Computed values

- Mn2Ni in Pnma, neutral Mn vacancy (site 1 of 2), 24-atom cell: DFT (r2SCAN) electronic density of states near the Fermi level (within about 0.4 eV) 0.905 states/eV per atom, spin polarization near EF -2.00 %, net spin magnetization integrated over the cell 56.12 μ_B, maximum atom-resolved spin moment 3.532 μ_B
- RbKMoCl4Br2 in C2: PET-OMat-S (machine-learned potential) ω_max(Γ) of the simulation cell 303.5 cm⁻¹
- Rb2KTeH in P4/mmm, Bi substituting for Te, 1 in 8: PET-OMat-S (machine-learned potential) substitutional energy 2.30 eV
- Ca₂AgAl₇ in C222: hybrid DFT (HSE06) electronic density of states near the Fermi level (within about 0.4 eV) 0.216 states/eV per atom